According to TASK, oxygen vacancy (V_O) close to the interface between amorphous HfO₂ and amorphous In₂O₃ (5.5 Å deep in the a-HfO₂ layer measured from interface 2, bonded to 4 Hf) (remark: one site in one model; shallow levels aren't counted; a lower structure may be missing) has a stable charge state across the a-In₂O₃ band gap of 2 e.